First-principles data

Within r2SCAN on HSE06 geometries, the complex formed by a C-on-N substitution and the N vacancy (C_N–V_N) in h-BN (space group P6₃/mmc, no. 194) (at the measured lattice, charge +1, spin 1/2, about Cs symmetry, nucleus: N with 3 B at 1.44 to 1.45 Å, 2.58 Å from the atom with the most spin) (remark: in a test radical the isotropic part was over 25% off the all-electron value) is found to have an isotropic hyperfine parameter A_iso of ¹⁴N of 1.56 MHz and a ¹⁴N dipolar HFCC A_dip (A∥ = A_iso + 2A_dip) of 1.52 MHz.
Within PBEsol on HSE06 geometries, a Pd-on-Si substitution (Pd_Si) in beta-Si₃N₄ (charge -1, spin 3/2, about Cs symmetry, nucleus: N with 2 Si at 1.68 Å and 1 Pd at 1.95 Å, 1.95 Å from the atom with the most spin) (remark: the ground state is unsure) is found to have an isotropic hyperfine parameter A_iso of ¹⁴N of 10.0 MHz, a ¹⁴N dipolar HFCC A_dip (A∥ = A_iso + 2A_dip) of -3.09 MHz, a quadrupolar coupling constant C_Q for nitrogen-14 of -1.03 MHz and a ∫(ρ↑ − ρ↓) dV over the atom's Voronoi cell of 0.384 electrons.
Within DD-PBE0 on HSE06 geometries, the complex formed by a Be-on-Al substitution and a S-on-N substitution (Be_Al–S_N) in w-AlN (charge +1, spin 1/2, about Cs symmetry, nucleus: N with 4 Al at 1.89 to 1.90 Å, 2.89 Å from the atom with the most spin, mean of 2 alike) is found to have an isotropic hyperfine parameter A_iso of ¹⁴N of 3.63 MHz, a ¹⁴N dipolar HFCC A_dip (A∥ = A_iso + 2A_dip) of 2.62 MHz, a quadrupolar coupling constant C_Q for nitrogen-14 of 0.24 MHz and a ∫(ρ↑ − ρ↓) dV over the atom's Voronoi cell of 0.045 electrons.
Li on Ga's site next to interstitial H in wurtzite GaN (space group P63mc) (charge 0, spin 1/2, about Cs symmetry, nucleus: N with 4 Ga at 1.94 to 1.96 Å, 3.0 Å from the atom with the most spin, mean of 2 alike) was studied in PBEsol on HSE06 geometries, where its isotropic hyperfine parameter A_iso of ¹⁴N equals 2.27 MHz, its ¹⁴N dipolar HFCC A_dip (A∥ = A_iso + 2A_dip) equals 2.73 MHz, its quadrupolar coupling constant C_Q for nitrogen-14 equals 0.23 MHz and its ∫(ρ↑ − ρ↓) dV over the atom's Voronoi cell equals 0.052 electrons.
Within PBEsol on HSE06 geometries, the complex formed by a N-on-O substitution and a Nb-on-Hf substitution (N_O–Nb_Hf) in monoclinic HfO₂ (space group P2₁/c, no. 14) (charge -1, spin 1/2, on the O site with 4 Hf at a mean 2.20 Å, about C1 symmetry, nucleus: N with 1 Nb at 2.12 Å and 3 Hf at 2.12 to 2.17 Å, part of the defect, 2.12 Å from the atom with the most spin) is found to have an isotropic hyperfine parameter A_iso of ¹⁴N of -1.76 MHz, a ¹⁴N dipolar HFCC A_dip (A∥ = A_iso + 2A_dip) of 1.31 MHz, a quadrupolar coupling constant C_Q for nitrogen-14 of -0.83 MHz and a ∫(ρ↑ − ρ↓) dV over the atom's Voronoi cell of 0.024 electrons.